Na2HgGeO4 in Pmn21 by HSE06 → calculated least direct gap 2.97 eV
Li3SbO4 (lithium orthoantimonate) in I-43m by HSE06 → calculated least direct gap 4.55 eV